Simulation summary

According to r²SCAN+rVV10, a top Al atom (originally bonded to 2 O and 2 F) carrying 3 acac (the surface has 3 F fewer) on amorphous Al2O3 with 7.2 F/nm² (1.11 nm² cell) (remark: a state may be metastable; crowded by its periodic images; one patch of a glass that a learned potential made; the surface is metastable, as it has a lower form) has an atomic charge of Al from Bader analysis of 2.61 e, a total Bader charge of the ligands of -2.62 e, an outward shift of the Al atom of 1.87 Å, a minimum Al-surface bond length of 1.81 Å and a number of surface atoms still bonded to the Al atom of 1.
According to DFT (PBEsol), substitutional Al at the Ta site in an amorphous HfO2 stack between TaN(001) electrodes with 4.8 extra O/nm² (in the electrode's outer plane at interface 1, at a site bonded to 5 N + 1 O, 8.0×10¹³ per cm²) (remark: one site in one model) has a net atomic charge of Al from Bader analysis of 2.46 e.